formula, case, method, remark, stable charge state q for any EF in the a-InGa3Zn2O8 gap [e]
an O vacancy near the interface of amorphous Al2O3 on amorphous InGa3Zn2O8, "0.4 Å into the amorphous Al2O3 from interface 2, at a site bonded to 2 Al + 1 Ga + 1 In", TASK, one site in one model; shallow levels aren't counted; includes a wider rearrangement of the stack; a lower structure may be missing, 2